Simulation summary

[PBEsol ΔSCF on HSE06 geometries] amorphous Al2O3/amorphous In3GaZn2O8 heterostructure, O atom (bonded to 2 Al at 1.77 to 1.87 Å and 1 In at 2.16 Å; 2.4 Å from the defect's centre; 0.6 Å into the amorphous Al2O3 from the interface) at an O vacancy (charge 0; 0.4 Å into the amorphous Al2O3 from the interface) in a stack (remark: atoms' shifts narrowly missed their lab check; one small model of the interface): core-level O 1s binding-energy shift (relative to the same atom without the defect) = -0.07 eV, initial-state part of the O 1s shift (relative to the same atom without the defect) = 0.02 eV, final-state (screening) part of the O 1s shift (relative to the same atom without the defect) = -0.09 eV
[HSE06 ΔSCF on r2SCAN geometries] hexagonal La2O3, yttrium-oxygen pair (Y_La–O_i), charge +2, on the O site with 4 La at 2.37 to 2.45 Å, atom: O with 1 O at 1.47 Å, 1 Y at 2.33 Å and 3 La at 2.48 to 3.21 Å, part of the defect (remark: such values missed their lab check): core-level O 1s binding-energy shift (relative to the mean over O's sites in the perfect crystal) = 3.28 eV
[HSE06 ΔSCF on r2SCAN+rVV10 geometries] bare anatase TiO2(101), O atom (bonded to Mo) of intact adsorbed MoOCl4, coverage 0.86 per nm² (remark: not checked against measurements; partly dissociated, with a bond stretched by over 18%; at best metastable, as a reacted form is lower): core-level O 1s binding-energy shift (relative to O bonded to Mo in gaseous MoOCl4) = -1.83 eV
[HSE06 ΔSCF] amorphous Al2O3 on amorphous InGaZn4O7, O atom (bonded to 3 Zn at 1.90 to 2.04 Å and 1 Sn at 2.09 Å; bonded to the added Sn; 6.2 Å into the amorphous InGaZn4O7 from the other interface) at Sn on Zn's site with added H (charge +3; 6.2 Å into the amorphous InGaZn4O7 from the interface) in a stack (remark: atoms' shifts narrowly missed their lab check; one small model of the interface; includes a wider rearrangement of the stack): core-level O 1s binding-energy shift (relative to the mean line inside the amorphous InGaZn4O7 without the defect) = 1.46 eV
[r2SCAN ΔSCF on r2SCAN+rVV10 geometries] bare Pd(111), O atom (bonded to H and C; donating an H bond to O) of intact adsorbed hexafluoroacetylacetone (enol), coverage 0.95 per nm² (remark: not checked against measurements): core-level O 1s binding-energy shift (relative to O bonded to H and C in gaseous Hhfac, after adding the adsorbate-free surface's work function) = -2.97 eV, initial-state part of the O 1s shift (relative to O bonded to H and C in gaseous Hhfac, after adding the adsorbate-free surface's work function) = -0.26 eV, final-state (screening) part of the O 1s shift (relative to O bonded to H and C in gaseous Hhfac, after adding the adsorbate-free surface's work function) = -2.71 eV
[r2SCAN ΔSCF] β-Ga2O3 [C2/m], Be on Ga's site next to Ge on Ga's site, charge 0, on the Ga site with 4 O at 1.84 to 1.87 Å, atom: O with 1 Be at 1.73 Å, 1 Ge at 1.76 Å and 1 Ga at 2.00 Å, 1.7 Å from the defect (remark: such values missed their lab check): core-level O 1s binding-energy shift (relative to the same site in the perfect crystal) = 0.26 eV, core-level O 1s binding-energy shift (relative to the mean over O's sites in the perfect crystal) = 0.38 eV, initial-state part of the O 1s shift (relative to the same site in the perfect crystal) = 0.20 eV, final-state (screening) part of the O 1s shift (relative to the same site in the perfect crystal) = 0.06 eV
[LAK ΔSCF on r2SCAN geometries] amorphous HfO2 between TiN(001) electrodes, O atom (bonded to 3 Hf at 1.97 to 2.28 Å; 2.5 Å from the defect's centre; 4.2 Å into the amorphous HfO2 from the electrode's outer plane) at an O vacancy (2.2 Å into the amorphous HfO2 from the electrode's outer plane) in a stack (remark: atoms' shifts narrowly missed their lab check; one small model of the interface; the stack has a lower, rebuilt form; includes a wider rearrangement of the stack; atoms move off their sites; the shift's zero is unsure by a few tenths of an eV): core-level O 1s binding-energy shift (relative to the mean line 3 to 5.5 Å from the metal in the amorphous HfO2 without the defect) = 0.45 eV
[HSE06 ΔSCF on r2SCAN geometries] In-Ga-Zn oxide (amorphous, 1:3:2 metal atomic ratio), O atom (of those within 4 Å) whose 1s level changes most at an O vacancy holding one H (charge +1) (remark: not checked against measurements; a learned potential made the glass; without the cell's charged background, about 0.2 eV higher per unit of positive charge; some sites include a lasting rearrangement of the glass): core-level O 1s binding-energy shift (relative to its element's mean in the defect-free film, mean over 24 sites) = 0.34 eV, core-level O 1s binding-energy shift (relative to its element's mean in the defect-free film, lowest of 24 sites) = -0.90 eV, core-level O 1s binding-energy shift (relative to its element's mean in the defect-free film, highest of 24 sites) = 1.19 eV, core-level O 1s binding-energy shift (relative to its element's mean in the defect-free film, mean over the 6 sites where it's bonded to 2 Ga and 1 Zn) = 0.13 eV, core-level O 1s binding-energy shift (relative to its element's mean in the defect-free film, mean over the 3 sites where it's bonded to 1 In and 2 Ga) = 0.49 eV
[r2SCAN ΔSCF] In-Ga-Zn oxide (amorphous, 5:1:6 metal atomic ratio), O atom (neighbours Ga at 2.07 Å (which has 4 O), In at 2.16 Å (4 O), In at 2.18 Å (5 O), Zn at 2.18 Å (5 O); 2.15 Å from the defect) at an O vacancy (charge 0; the missing O was bonded to 2 In and 1 Ga; nearest metals In at 1.6 Å, Ga at 1.7 Å, In at 2.4 Å, Zn at 3.3 Å and In at 3.6 Å) (remark: not checked against measurements; a learned potential made the glass; it may ionize in a larger cell): core-level O 1s binding-energy shift (relative to its element's mean in the defect-free film) = 0.31 eV
[PBEsol ΔSCF on r2SCAN+rVV10 geometries] Al(111) (clean surface), O atom (bonded to C, and to Al of the surface) of intact adsorbed hexafluoroacetylacetone (enol), coverage 0.91 per nm² (remark: not checked against measurements): core-level O 1s binding-energy shift (relative to O bonded to C in gaseous Hhfac, after adding the adsorbate-free surface's work function) = -3.14 eV
[LAK ΔSCF on r2SCAN geometries] a-Ga-Zn-O (cation ratio Ga:Zn = 1:1), O atom (of those within 4 Å) whose 1s level changes most at interstitial H (charge -1) (remark: not checked against measurements; a learned potential made the glass; without the cell's charged background, about 0.2 eV higher per unit of positive charge; some sites aren't minima in HSE06; some sites include a lasting rearrangement of the glass; most sites probably have a lower form): core-level O 1s binding-energy shift (relative to its element's mean in the defect-free film, mean over 34 sites) = -0.40 eV, core-level O 1s binding-energy shift (relative to its element's mean in the defect-free film, lowest of 34 sites) = -1.41 eV, core-level O 1s binding-energy shift (relative to its element's mean in the defect-free film, highest of 34 sites) = 0.62 eV, core-level O 1s binding-energy shift (relative to its element's mean in the defect-free film, mean over the 9 sites where it's bonded to 2 Ga and 1 Zn) = -0.42 eV, core-level O 1s binding-energy shift (relative to its element's mean in the defect-free film, mean over the 6 sites where it's bonded to 2 Ga and 2 Zn) = -0.32 eV, core-level O 1s binding-energy shift (relative to its element's mean in the defect-free film, mean over the 8 sites where it's bonded to 1 Ga and 2 Zn) = -0.74 eV
[r2SCAN ΔSCF] amorphous In-Ga-Zn oxide (In:Ga:Zn = 2:3:1), O atom (neighbours Ga at 1.94 Å (which has 4 O), Ga at 2.00 Å (4 O), In at 2.16 Å (6 O), In at 2.52 Å (6 O); 1.98 Å from the defect) at an O vacancy (charge 0; the missing O was bonded to 1 In and 2 Ga; nearest metals In at 1.6 Å, Ga at 1.8 Å, Ga at 2.1 Å, In at 2.9 Å and In at 3.6 Å) (remark: not checked against measurements; a learned potential made the glass): core-level O 1s binding-energy shift (relative to its element's mean in the defect-free film) = 0.14 eV
[LAK ΔSCF on r2SCAN geometries] In-Ga-Zn oxide (amorphous, 1:1:4 metal atomic ratio), O atom (neighbours Zn at 1.94 Å (which has 4 O), Zn at 1.98 Å (4 O), Zn at 2.01 Å (4 O), Zn at 2.17 Å (5 O); 2.06 Å from the defect) at an O vacancy (charge +2; the missing O was bonded to 4 Zn; nearest metals Zn at 1.9 Å, Zn at 2.0 Å, Zn at 2.2 Å, Zn at 2.5 Å and Zn at 3.4 Å) (remark: not checked against measurements; a learned potential made the glass; includes a lasting rearrangement of the glass; without the cell's charged background, about 0.2 eV higher per unit of positive charge): core-level O 1s binding-energy shift (relative to its element's mean in the defect-free film) = -0.03 eV
[r2SCAN ΔSCF] In-Ga-Zn oxide (amorphous, 4:1:1 metal atomic ratio), O atom (neighbours Zn at 2.02 Å (which has 4 O), In at 2.08 Å (5 O), In at 2.09 Å (6 O); 2.38 Å from the defect) at interstitial H (charge -1; as H on metal; nearest metals In at 1.8 Å, Zn at 2.0 Å, In at 2.6 Å, Ga at 3.0 Å and Ga at 3.2 Å) (remark: not checked against measurements; a learned potential made the glass; usually not the lowest form at this charge; without the cell's charged background, about 0.2 eV higher per unit of positive charge): core-level O 1s binding-energy shift (relative to its element's mean in the defect-free film) = -0.73 eV
[PBEsol ΔSCF on HSE06 geometries] amorphous SiO2 with a monoclinic HfO2(001) overlayer, O atom (bonded to 3 Hf at 2.01 to 2.09 Å; 2.4 Å from the defect's centre; 3.3 Å into the monoclinic HfO2 from the interface) at an O vacancy (charge 0; 2.5 Å into the monoclinic HfO2 from the interface) in a stack (remark: atoms' shifts narrowly missed their lab check; one small model of the interface): core-level O 1s binding-energy shift (relative to the mean line inside the monoclinic HfO2 without the defect) = -0.20 eV, initial-state part of the O 1s shift (relative to the mean line inside the monoclinic HfO2 without the defect) = -0.17 eV, final-state (screening) part of the O 1s shift (relative to the mean line inside the monoclinic HfO2 without the defect) = -0.03 eV
[PBEsol ΔSCF on r2SCAN+rVV10 geometries] pristine GaAs (110) facet, O atom (bonded to C and Al, and to Ga of the surface) of intact adsorbed AlMe2(OiPr), coverage 0.74 per nm² (remark: not checked against measurements): core-level O 1s binding-energy shift (relative to O bonded to C and Al in gaseous AlMe2(OiPr)) = -0.26 eV
[PBEsol ΔSCF on HSE06 geometries] SiO2/GaN(1-100), O atom (bonded to 1 Si at 1.60 Å and 1 Ga at 1.84 Å with an angle of 124°; 3.5 Å from the defect's centre; 0.7 Å into the amorphous SiO2 from the interface) at an N vacancy with added 2 H (charge 0; spin moment 1 μB; 0.3 Å into the amorphous SiO2 from the interface) in a stack (remark: atoms' shifts narrowly missed their lab check; one small model of the interface; the mean of any spin-split line; atoms move off their sites; a lower structure may be missing): core-level O 1s binding-energy shift (relative to the mean line inside the amorphous SiO2 without the defect) = -1.30 eV
[HSE06 ΔSCF on r2SCAN geometries] m-HfO2, silicon-tantalum pair (Si_Hf–Ta_Hf), charge +1, atom: O with 1 Si at 1.70 Å and 3 Hf at 2.37 to 2.79 Å, 1.7 Å from the defect (remark: such values missed their lab check): core-level O 1s binding-energy shift (relative to the same site in the perfect crystal) = 0.53 eV, core-level O 1s binding-energy shift (relative to the mean over O's sites in the perfect crystal) = 0.79 eV
[HSE06 ΔSCF on r2SCAN+rVV10 geometries] Si0.5Ge0.5(100)-(2×1), with one Cl on each dimer atom, O atom (bonded to 2 Si of the surface) of adsorbed atomic O, coverage 0.82 per nm² (remark: not checked against measurements; one random arrangement of the alloy; a bond of the surface opens): core-level O 1s binding-energy shift (relative to O bonded to 2 H in gaseous H2O) = -2.78 eV
[r2SCAN ΔSCF] orthorhombic Hf0.5Zr0.5O2 between W(001) electrodes with 6.0 more O per nm², O atom (bonded to 2 Zr at 2.06 to 2.49 Å and 2 Hf at 2.16 to 2.23 Å; 2.3 Å from the defect's centre; 4.3 Å into the orthorhombic Hf0.5Zr0.5O2 from the electrode's outer plane that the polarization points towards) at an O vacancy (2.1 Å into the orthorhombic Hf0.5Zr0.5O2 from the electrode's outer plane that the polarization points towards) in a stack (remark: atoms' shifts narrowly missed their lab check; one small model of the interface; the stack has a lower, rebuilt form): core-level O 1s binding-energy shift (relative to the same atom without the defect) = 0.54 eV
[HSE06 ΔSCF on r2SCAN geometries] In-Ga-Zn oxide (amorphous, 1:3:6 metal atomic ratio), O atom (neighbours Ga at 1.80 Å (which has 4 O), Zn at 1.92 Å (4 O), Zn at 1.94 Å (2 O); 3.05 Å from the defect) at an O vacancy holding one H (charge -1; as H on metal; the missing O was bonded to 1 Ga and 3 Zn; nearest metals Zn at 1.5 Å, Ga at 1.7 Å, Zn at 2.0 Å, Zn at 2.3 Å and Ga at 3.5 Å) (remark: not checked against measurements; a learned potential made the glass; metals trap two of the electrons, and in HSE06 such forms are almost never as stable as charge +1; without the cell's charged background, about 0.2 eV higher per unit of positive charge): core-level O 1s binding-energy shift (relative to its element's mean in the defect-free film) = -0.49 eV
[HSE06 ΔSCF on r2SCAN geometries] a-Ga-Zn-O (cation ratio Ga:Zn = 1:2), O atom (neighbours Zn at 1.91 Å (which has 4 O), Zn at 1.92 Å (4 O), Zn at 1.99 Å (4 O), Zn at 2.05 Å (4 O); 3.51 Å from the defect) at an O vacancy holding one H (charge +1; as H on metal; the missing O was bonded to 1 Ga and 3 Zn; nearest metals Ga at 1.8 Å, Zn at 2.0 Å, Zn at 2.3 Å, Zn at 3.1 Å and Ga at 3.4 Å) (remark: not checked against measurements; a learned potential made the glass; includes a lasting rearrangement of the glass; without the cell's charged background, about 0.2 eV higher per unit of positive charge): core-level O 1s binding-energy shift (relative to its element's mean in the defect-free film) = -0.03 eV
[LAK ΔSCF on r2SCAN geometries] In-Ga-Zn oxide (amorphous, 2:1:2 metal atomic ratio), O atom (of those within 4 Å) whose 1s level changes most at interstitial H (charge -1) (remark: not checked against measurements; a learned potential made the glass; without the cell's charged background, about 0.2 eV higher per unit of positive charge; some sites aren't minima in HSE06; some sites include a lasting rearrangement of the glass; most sites probably have a lower form): core-level O 1s binding-energy shift (relative to its element's mean in the defect-free film, mean over the 4 sites where it's bonded to 1 In and 3 Zn) = -0.42 eV
[PBEsol ΔSCF on HSE06 geometries] GeO2 on (001)-oriented Ge, O atom (bonded to 2 Ge at 1.75 to 1.87 Å with an angle of 106°; 2.2 Å from the defect's centre; 2.0 Å into the amorphous GeO2 from the interface) at interstitial H (charge -1; 0.1 Å into the amorphous GeO2 from the interface) in a stack (remark: atoms' shifts narrowly missed their lab check; one small model of the interface; includes a wider rearrangement of the stack; atoms move off their sites): core-level O 1s binding-energy shift (relative to the mean line inside the amorphous GeO2 without the defect) = -1.62 eV, initial-state part of the O 1s shift (relative to the mean line inside the amorphous GeO2 without the defect) = -1.10 eV, final-state (screening) part of the O 1s shift (relative to the mean line inside the amorphous GeO2 without the defect) = -0.52 eV